| formula | space group | system | method | remark | substitution energy [eV] |
|---|---|---|---|---|---|
| CuIn₃La₃Pt₂ | #157 | Sr-for-La substitution, 1 in 9 | PBEsol | - | 0.74 |
| Al5As4Sb | Cm | Si substituting for As (site 2 of 4), 1 in 20 | r²SCAN | - | 2.23 |
| CoK₅O₂Se | #123 | Sb-for-Se substitution, 1 in 4 | GAM | doubtful: it includes the strain energy of another functional's geometry | 2.00 |
| Si₂Zr | #15 | Ni-for-Si substitution (next to 2 Si and 6 Zr), 1 in 20 | PBEsol | - | 0.43 |
| GeO₄Ti | #26 | Se-for-O substitution (next to 2 Ge and 1 Ti), 1 in 16 | SevenNet-l3i5 (machine-learned potential) | - | 2.60 |
| GeO₆Ti₂ | #15 | Al-for-Ge substitution, 1 in 4 | r²SCAN | doubtful: it includes the strain energy of another functional's geometry | -1.07 |
| Hg₃Se₄Sn | #121 | Al-for-Sn substitution, 1 in 4 | r²SCAN+SOC | doubtful: it includes the strain energy of another functional's geometry | -1.23 |
| TiCo4Cu | F-43m | Pt substituting for Cu, 1 in 4 | r²SCAN | doubtful: it includes the strain energy of another functional's geometry | -1.36 |
| Cu₃Pt₅ | #1 | Zn-for-Pt substitution (site 4 of 5), 1 in 15 | HSE06 | doubtful: it includes the strain energy of another functional's geometry | -1.03 |
| Ruddlesden-Popper Ba2ZrO4 | I4/mmm | Ge substituting for O (next to 1 Zr), 1 in 20 | HSE06 | doubtful: it includes the strain energy of another functional's geometry | 8.28 |
| L12 Al₃Zr | - | Nb-for-Zr substitution, 1 in 8 | SevenNet-0 (machine-learned potential) | - | 0.35 |
| CaGe₂P₂ | #166 | Sn-for-Ge substitution, 1 in 14 | PET-OMat-S (machine-learned potential) | doubtful: it includes the strain energy of another functional's geometry | -0.10 |